First-principles data

full-Heusler SnMnRh2 by DFT (r2SCAN) → formation energy -0.60 eV/atom
Re3InN6 [No. 182] by DFT (r2SCAN) → calculated band gap 0.63 eV
PbY2WO7 [Cmcm] by hybrid DFT (HSE06) → calculated band gap 1.83 eV
Tl2GeO3 [No. 14] by hybrid DFT (HSE06) → calculated band gap 3.29 eV
YGe15Si2 [No. 164] by DFT-PBEsol → magnetic moment 0.00 μB/atom
cubic double perovskite TaScBa2O6 by hybrid DFT (HSE06) → volume 13.9 Å³/atom
Al39Ti19Hf2 [No. 47] by DFT (r2SCAN) → calculated band gap 0.00 eV
SnCa2S4 [No. 62], (112) surface by r²SCAN+rVV10 → ionization potential 5.69 eV
Sr2TeS [R-3m] by r²SCANh → formation energy -2.25 eV/atom
ZnCd2CaS4 [No. 7] by DFT (r2SCAN) → volume 25.0 Å³/atom
MgNa2O2 [No. 72] by G₀W₀@r²SCAN → calculated least direct gap by G0W0 with spin-orbit coupling 5.49 eV, calculated excess of the least direct gap over the band gap by G0W0 with spin-orbit coupling 0.10 eV
Sc3Ge6SbTe12 [No. 2], (100) surface by r²SCAN+rVV10 (remark: may be polar) → surface energy 0.37 J/m2
Ce2Sr6O9 [No. 63], gap: HSE06, wavelength: 589, thickness: 500 by r²SCAN with independent particles and HSE06's gap, where absorption reaches 1 per μm (remark: by direct transitions alone, 0.23 eV above the indirect gap) → photon energy at which absorption reaches 1 per μm 2.55 eV
Sr6NaO6F [No. 148] by DFT (r2SCAN) → volume 16.9 Å³/atom
trirutile iron tellurate, neutral vacant O site by r²SCAN+rVV10 → change of the net moment by a vacancy 0.00 μB
In5As4P [No. 8] by hybrid DFT (HSE06) → calculated least direct gap 0.53 eV, calculated band gap with spin-orbit coupling 0.43 eV
Hf2TiSi2 [P4/mbm] by DFT (r2SCAN) → largest atomic moment 0.66 μB, magnetisation 0.00 T, size of the spin polarisation at Fermi level 0.00 %, lead of parallel spins over the best other order -29 meV per magnetic atom
Zn2Rh3Fe [No. 164], (11-20) surface by DFT (r2SCAN) → surface energy 2.02 J/m2
NaSn2F5 [P42/nbc] by DFT (r2SCAN) → depth of the self-trapped hole's level 2.61 eV, hole self-trapping energy 1.01 eV, hole hopping barrier 0.38 eV
GdAg14Cd6InSn6Te14Se14 [P1] by r²SCAN+rVV10 → bulk modulus 40 GPa
Nb15CrSr8O48 [No. 1] by DFT (r2SCAN) (remark: the magnetic order is undecided) → magnetic moment 0.01 μB/atom
Ta5Ge6 [P-1], no spin by DFT (r2SCAN) → volume 17.3 Å³/atom
VMgS2 [No. 166] by hybrid DFT (HSE06) → calculated band gap 2.91 eV
Sc4K3Te8 [No. 166] by r²SCAN+rVV10 → volume 31.8 Å³/atom